First-principles data

SiH3SiH2 on Si-terminated tetragonal WSi2(112) with 9.6 preadsorbed Si atoms/nm² (1.24 nm² cell) was studied in optB88-vdW//rev-vdW-DF2 (remark: the same calculation in rev-vdW-DF2 missed its lab check on clean surfaces; the surface itself rearranges), where its reaction energy of formation from gaseous SiH4 and gaseous H2 equals -0.87 eV and its E_ads − E_ads(clean surface), positive if weaker equals 0.11 eV.